Computed values

PF3* ⟶ PF2* + F* at the Ni-terminated (100) facet of δ-phase Ni2Si (lattice constants b < a < c) by optB88-vdW//rev-vdW-DF2 (remark: not checked against measurements) => reaction energy with each species adsorbed separately -0.06 eV
trigonal Ni2In3 (P-3m1), (0001)-oriented single crystal, current in the (0001) plane at 90° to [11-20], completely diffuse boundary scattering at the surfaces by r2SCAN + a Boltzmann size-effect model (remark: not checked against measurements; its bulk resistivity comes from a calculation that missed its lab check) => resistivity of a 5 nm wide square wire at 295 K 28.4 μΩ·cm, resistivity of a 10 nm wide square wire at 295 K 17.4 μΩ·cm, resistivity of a 20 nm wide square wire at 295 K 11.8 μΩ·cm